DFT results

Q: What does optB88-vdW give for AlGaO3 in R-3 (R-3 order with 25% unlike pairs) (remark: doubtful: it includes the strain energy of another functional's geometry)?
A: The energy relative to the R3c order is -0.340 meV/atom.